Simulation summary

Q: What does optB88-vdW//rev-vdW-DF2 give for Rh(cyclo[C(CH2)CHCHCHCH])(chd)* → Rh(chd)* + cyclo[C(CH2)CHCHCHCH]* on Rh(211) (chd: 1,3-cyclohexadiene) (remark: this method puts whole depositions too far uphill; a bond is so stretched that an adsorbate may be little more than its pieces)?
A: The ΔE_rxn (species adsorbed separately) is -0.76 eV.

Q: What does rev-vdW-DF2//r2SCAN+rVV10 give for the reaction PH2* + H* → PH* + H2(g) (elimination from an adsorbed fragment; the group's H leaves with the other site's H) at the two atoms of one dimer (Ge-PH2 and Ge-H) on otherwise hydrogen-terminated Si(001) 2x1 surface (2.36 nm² cell) (remark: not checked against measurements)?
A: The overall reaction energy to separated products, best site found is 0.98 eV.

Q: What does r2SCAN+rVV10 give for the reaction [C4H9S]* + HfCl4 → Cl* + [C4H9S]HfCl3 at a full inhibitor layer of butanethiol (bound by BuSH + OH* → C4H9S* + H2O; 5.2 per nm²) on a-InGaZnO4 slab with 6.9 surface OH per nm² (1.16 nm² cell) (remark: not checked against measurements; one patch of a glass that a learned potential made; the separated products may be too high; the slab has a lower form)?
A: The ΔE, separated reactants → separated products is 0.36 eV.

Task: estimate the optB88-vdW//r2SCAN+rVV10 result for the reaction SiMe2(NMe2)2 → SiMe2(NMe2)* + NMe2* (SiMe2(NMe2)2 = bis(dimethylamino)dimethylsilane) on clean Mo(110) (1.12 nm² cell) (remark: not checked against measurements).
Answer: ΔE, separated reactants → adsorbed products -2.16 eV

Q: What does r2SCAN+rVV10 give for the reaction Et2S → C4H9S* + H* (by C-H scission; Et2S = diethyl sulfide) on clean W(110) (1.13 nm² cell) (remark: not checked against measurements)?
A: The reaction energy to the adsorbed products relative to the separated reactants (annealed surface) is -3.24 eV.

Task: estimate the RPBE//rev-vdW-DF2 result for NbF5* + SiI3* -> NbF4* + SiFI3* on Si-terminated NbSi2 (10-12) (remark: this method puts whole depositions too far uphill).
Answer: ΔE_rxn (species adsorbed separately) -0.46 eV

Q: What does rev-vdW-DF2 give for cyclo[CCCH2CH2CCCH2CH]_ad + O_ad → cyclo[CCCH2CH2CCCHCH]_ad + OH_ad on the (0001) surface of Ru (remark: not checked against measurements)?
A: The ΔE_rxn (species adsorbed separately) is 0.45 eV.

Q: What does rev-vdW-DF2 give for the formation of CCCC* and C* from CCCCC* on the Ni-terminated (100) facet of δ-phase Ni2Si (axis convention b < a < c) (remark: not checked against measurements)?
A: The ΔE_rxn (species adsorbed separately) is 0.61 eV.

Q: What does optB88-vdW//rev-vdW-DF2 give for the reaction AlH(N(CH3)2)* → Al(N(CH3)2)* + H* on Al-terminated Al3Ti(110) (remark: this method puts whole depositions too far uphill)?
A: The ΔE_rxn (species adsorbed separately) is 0.56 eV.

Q: What does optB88-vdW//rev-vdW-DF2 give for the bond-breaking step that turns adsorbed TiH(NH)F into adsorbed Ti(NH)F plus hydrogen adatom on N/Ti-terminated TiN(100) (remark: this method puts whole depositions too far uphill)?
A: The ΔE_rxn (species adsorbed separately) is 0.98 eV.

Q: What does r2SCAN+rVV10//rev-vdW-DF2 give for the reaction B2* → 2 B* on Al/Co-terminated CoAl(110) (remark: not checked against measurements; the surface itself rearranges; the slab's lower magnetic state isn't used)?
A: The ΔE_rxn (species adsorbed separately) is -1.19 eV.

Task: estimate the optB88-vdW//rev-vdW-DF2 result for the cleavage of cyclo[CH(SiI)CHCHCHCH]* to C5H5* and SiI* over Si-terminated RhSi(011) (MnP-type cell with b < a < c) (remark: not checked against measurements).
Answer: ΔE_rxn (species adsorbed separately) 0.58 eV

Task: estimate the r2SCAN+rVV10 result for the reaction O-H* + Ru(dmpd)2 → O-Ru(dmpd)* + Hdmpd (Ru(dmpd)2 = bis(2,4-dimethylpentadienyl)ruthenium) at a full inhibitor layer of acetic acid (bound by AcOH + OH* → C2H3O2* + H2O; 3.4 per nm²), less one molecule per cell, on a-SiO2 slab with 4.1 surface OH per nm² (1.45 nm² cell) (remark: not checked against measurements; a spectator ligand has slipped on or left its metal; one patch of a glass that a learned potential made; the slab has a lower form).
Answer: ΔE, separated reactants → adsorbed products 0.37 eV

Q: What does optB88-vdW//rev-vdW-DF2 give for the bond-breaking step that turns adsorbed SiHCH3 into adsorbed SiCH3 plus hydrogen adatom on Ni/Si-terminated NiSi(111) (remark: not checked against measurements)?
A: The ΔE_rxn (species adsorbed separately) is -0.80 eV.

Q: What does RPBE//rev-vdW-DF2 give for the reaction of adsorbed N,N'-dimethylacetamidinate with adsorbed H2O to give adsorbed N,N'-dimethylacetamidine and adsorbed OH on Cu(111) (HMe-amd: N,N'-dimethylacetamidine, Me-amd: N,N'-dimethylacetamidinate) (remark: not checked against measurements)?
A: The ΔE_rxn (species adsorbed separately) is 0.05 eV.

Q: What does r2SCAN+rVV10//rev-vdW-DF2 give for Ta(HI)(NH)I(ads) → Ta(NH)I(ads) + HI(ads) on ε-TaN(10-11) (N termination) (remark: this method puts whole depositions too far uphill)?
A: The ΔE_rxn (species adsorbed separately) is -0.26 eV.

Q: What does rev-vdW-DF2//r2SCAN+rVV10 give for the reaction N-H* + MoCp2H2 → N-MoH2(C5H5)* + CpH (MoCp2H2 = bis(cyclopentadienyl)dihydridomolybdenum) on a-Si3N4 with 4.3 NH2/nm² and 4.3 NH/nm² (1.16 nm² cell) (remark: not checked against measurements; its edge-sharing tetrahedra may be unusually reactive; one patch of a glass that a learned potential made; the slab has a lower form)?
A: The ΔE, separated reactants → adsorbed products is 0.57 eV, the ΔE, separated reactants → separated products is 1.73 eV, the E(separated products) − E(separated reactants), with the surface annealed is 1.35 eV and the product desorption energy is 1.16 eV.

Q: What does optB88-vdW//r2SCAN+rVV10 give for the reaction C4H9S* → C4H8 + SH* at a full inhibitor layer of butanethiol (bound by BuSH + OH* → C4H9S* + H2O; 4.1 per nm²) on amorphous MoO3 with 4.1 OH per nm² (a model of molybdenum's native oxide) (1.46 nm² cell) (remark: r2SCAN+rVV10 missed its lab check on layers' densities and losses; may be too low, as electrons probably enter the slab's coarsely sampled conduction band; one patch of a glass that a learned potential made)?
A: The reaction energy ΔE, products in the adsorbed state is 0.95 eV, the reaction energy to the separated products is 1.79 eV and the product desorption energy is 0.84 eV.

Q: What does optB88-vdW//rev-vdW-DF2 give for the surface reaction MoNF2(ads) + H(ads) → MoNF(ads) + HF(ads) on Mo/N-terminated β-Mo2N(001) (remark: this method puts whole depositions too far uphill)?
A: The ΔE_rxn (species adsorbed separately) is 1.46 eV.

Q: What does r2SCAN+rVV10//rev-vdW-DF2 give for decomposition of surface-bound cyclo[CH(SiI2)CHCHCHCH] to surface cyclopentadienyl and surface SiI2 on TaSi2(10-12) terminated by Si (remark: not checked against measurements)?
A: The ΔE_rxn (species adsorbed separately) is 0.43 eV.

Task: estimate the RPBE//rev-vdW-DF2 result for the dissociation of adsorbed Mo(OH) into adsorbed Mo and adsorbed OH on the Si-terminated Mo3Si(110) surface (remark: this method puts whole depositions too far uphill).
Answer: ΔE_rxn (species adsorbed separately) 0.59 eV

Q: What does rev-vdW-DF2 give for the CHCHCHCHCH(a) → CHCHCCHCH(a) + H(a) step on the C49-TiSi2(021) slab terminated by Si (bulk cell with a < c < b) (remark: not checked against measurements)?
A: The ΔE_rxn (species adsorbed separately) is -0.90 eV.

Q: What does RPBE//rev-vdW-DF2 give for SiFI3(ads) → SiI3(ads) + F(ads) on Si-terminated tetragonal MoSi2(112) (remark: not checked against measurements; an adsorbate has partly split)?
A: The ΔE_rxn (species adsorbed separately) is -0.49 eV.

Q: What does RPBE//rev-vdW-DF2 give for the reaction CH3N(CH3)CH2CH(CH2)O* → CH3N(CH3)CH2CHCH2* + O* on Al-terminated θ-CuAl2(001) (remark: not checked against measurements; the surface itself rearranges)?
A: The ΔE_rxn (species adsorbed separately) is -1.19 eV.

Task: estimate the optB88-vdW//rev-vdW-DF2 result for the elementary step SiClF2* + * → SiClF* + F* on NiSi2(111) with Si termination (remark: not checked against measurements).
Answer: ΔE_rxn (species adsorbed separately) 0.28 eV

Task: estimate the HSE06-D3(BJ)//r2SCAN+rVV10 result for the reaction [C6H6N]* + GaMe3 → Me* + [C6H6N]GaMe2 (GaMe3 = trimethylgallium) at a full inhibitor layer of aniline (bound by aniline + OH* → C6H6N* + H2O; 4.5 per nm²), less one molecule per cell, on a-Al2O3 slab with 7.2 surface OH per nm² (1.11 nm² cell) (remark: not checked against measurements; one patch of a glass that a learned potential made; the slab has a lower form).
Answer: ΔE, separated reactants → adsorbed products 0.40 eV and ΔE, separated reactants → separated products 0.79 eV

Q: What does RPBE//rev-vdW-DF2 give for the dissociation of SiHCl* into SiCl* and H* on the Si-terminated HfSi(210) surface (lattice parameters b < c < a) (remark: not checked against measurements)?
A: The ΔE_rxn (species adsorbed separately) is 0.30 eV.

Task: estimate the RPBE//rev-vdW-DF2 result for the reaction CNH* → NH* + C* on Si-terminated CoSi2(111) (remark: not checked against measurements; the surface itself rearranges).
Answer: ΔE_rxn (species adsorbed separately) 1.28 eV

Q: What does optB88-vdW//rev-vdW-DF2 give for the elementary step CH3CCH3* → CH3CCH2* + H* on the Al-terminated (110) surface of γ-TiAl (remark: not checked against measurements)?
A: The ΔE_rxn (species adsorbed separately) is -0.44 eV.

Q: What does optB88-vdW//rev-vdW-DF2 give for the H-transfer step from adsorbed Ir(CH2CHCH2)(CO)3 to the Ir(111) surface, Ir(CH2CHCH2)(CO)3* → Ir(CH2CCH2)(CO)3* + H* (remark: this method puts whole depositions too far uphill; a bond is so stretched that an adsorbate may be little more than its pieces; a ligand is bound by another atom than usual)?
A: The ΔE_rxn (species adsorbed separately) is -0.25 eV.

Q: What does r2SCAN+rVV10//rev-vdW-DF2 give for the reaction Ru(CO)* → Ru* + CO* on Ru/Si-terminated CsCl-type RuSi(110) (remark: this method puts whole depositions too far uphill)?
A: The ΔE_rxn (species adsorbed separately) is 0.13 eV.

Q: What does RPBE//rev-vdW-DF2 give for the dissociation of adsorbed RuCl2(CO)2 into adsorbed RuCl2(CO) and CO on the Al-terminated RuAl(100) surface (remark: this method puts whole depositions too far uphill)?
A: The ΔE_rxn (species adsorbed separately) is 0.53 eV.